Computed values

r2SCAN predicts that the zinc gallium selenide Zn<sub>3</sub>Ga<sub>2</sub>Se<sub>6</sub> (space group C2) has a calculated band gap of 1.65 eV.
r2SCAN predicts that the iron oxide Fe<sub>4</sub>O<sub>5</sub> (space group Cmcm) has a Wulff shape flatness of 1.144.
HSE06, as a correction to r2SCAN+rVV10 predicts that a (110) slab of sodium palladium fluoride Na<sub>2</sub>PdF<sub>5</sub> (space group C2/m) (remark: about 0.3 eV less on a face of like energy) has an ionization energy (HSE06) of 7.59 eV.
RPBE gives a (121) slab of nickel indium oxide NiInO<sub>3</sub> (space group Pnma) a RPBE-calculated oxygen adsorption energy ΔE_O* of 3.109 eV, a RPBE adsorption energy of OOH of 4.05 eV and an energy of adsorption of O minus that of OOH using the Hammer–Hansen–Nørskov revised PBE (RPBE) functional of -0.94 eV.
r2SCAN predicts that a (103) slab of lutetium platinum silicide LuPt<sub>2</sub>Si<sub>2</sub> (space group I4/mmm) has a vacuum work function of 4.29 eV.
r2SCANh gives Sr20Au7GaO32 (space group I-42m) a calculated band gap of 2.79 eV.
r2SCAN gives a (011) slab of cesium silver tantalum sulfide Cs<sub>2</sub>AgTaS<sub>4</sub> (space group Fddd) a surface energy of 0.13 J m-2.
r2SCAN+rVV10 predicts that a (10-1) slab of ruthenium indium aluminum antimonide RuIn<sub>3</sub>Al<sub>8</sub>Sb<sub>12</sub> (space group P1) (remark: perhaps lowered by a distortion) has a surface energy of 0.72 J m-2.
r2SCAN predicts that a (001) slab of Ta<sub>11</sub>Al<sub>4</sub> intermetallic (space group P2/m) has a surface energy of 2.58 J m-2.
r2SCAN+rVV10 gives USbSe<sub>4</sub> (space group P2<sub>1</sub>/m) a sliding barrier ΔE<sub>slide</sub> of 10.56 meV/Å^2 and an interlayer sliding barrier (at the harder gap if there are two) of 10.56 meV/Å^2.
PBE0 gives Mg3Al4Mo(HPO4)4(PO4)4·8H2O (space group P1) (remark: the magnetic order is undecided) a largest local moment of 1.18 Bohr magnetons and a spontaneous magnetization of 0.03 T.
r2SCAN gives the magnesium niobium oxide Mg<sub>3</sub>Nb<sub>6</sub>O<sub>11</sub> (space group P-3m1) a modulus of rigidity (G) of 95 GPa and an elastic modulus of 246 GPa.
r2SCAN predicts that the ErCu4Be(11-23) surface (space group R3m) has a surface energy of 1.73 J m-2.
r2SCAN predicts that a (10-14) slab of Tm<sub>3</sub>Mg<sub>2</sub>Al intermetallic (space group P-3m1) has a surface energy of 1.27 J m-2.
r2SCAN predicts that the (001) surface of KAu3Sn3 (space group Pmmn) has a surface energy of 0.44 J m-2.
r2SCANh predicts that the magnesium indium tin oxide Mg<sub>16</sub>InSn<sub>15</sub>O<sub>48</sub> (space group R3) (remark: the magnetic order is undecided) has a largest local moment of 0.12 Bohr magnetons and a spontaneous magnetization of 0.01 T.